## Cd3ZnS2Te2 [P3m1], neutral Zn vacancy, 32-atom cell, from the pure elements
BEEF-vdW results
ΔE_f: 2.47 eV

## Ga8PAs4Sb3 [Cm], neutral P-on-Sb antisite (site 1 of 3), 32-atom cell, from the pure elements
HSE06 results
ΔE_f: -0.45 eV

## Ca4SSb2 [I-42d], Vac_Sb^{×}, 28-atom supercell, elemental reference states
optB88-vdW results
ΔE_f: 3.81 eV

## CaPtPdGa2 [P4/nmm], neutral Ga vacancy (5-fold site), 30-atom cell, from the pure elements
r2SCAN+D3(BJ) results
ΔE_f: 2.00 eV